formula  space group  theory  volume [Å³ per atom]
Cd1 Pb3 S4  Pmmm, No. 47  AM05  24.3